We ran HSE on CaCuAl6 [P4/mmm] and found that its E_form is -0.20 eV per atom.
We ran r²SCAN on hexagonal HfN6Nb4Ta [P-6m2] and found that its ρ is 10.46 g/cm^3, its mean nearest-neighbour distance is 2.208 Å, its lattice parameter along the a axis is 2.989 Å, its c is 16.73 Å and its Hf-site bond length averaged over the 6 nearest neighbours is 2.246 Å.
We ran HSE on NiGe [P213] (on the lattice of NiSi) (remark: without LO-TO splitting) and found that its maximum zone-center phonon frequency (no LO-TO splitting) is 320 cm-1.
We ran HSE on rhombohedral Hf5Si [R32] and found that its electronic density of states near the Fermi level (within about 0.2 eV) is 0.441 states/eV per atom.